Computed values

1. InSb2S4Cl (space group C2/m), S on Cl's site, in the growth that favours it most: r2SCAN+rVV10 with HSE06 band edges formation energy with Fermi level at valence band top (charge +1) 1.35 eV, formation energy with Fermi level at valence band top (charge 0) 1.22 eV, formation energy with Fermi level at valence band top (charge -1) 1.24 eV
2. ordered zinc blende SiGe, Taᵢ migration, neutral, unpaired electrons: 1: RPA+ on r2SCAN's orbitals (remark: If the spin changes on the way, to 3 unpaired electrons, the barrier in r2SCAN could be as low as 2.05 eV; If the spin changes on the way, to 3 unpaired electrons, the barrier in HSE06 could be as low as 2.01 eV; r2SCAN's gap at that k-point is only 0.44 eV in one structure, and the RPA is unsure at small gaps) migration barrier (in all three dimensions) 2.29 eV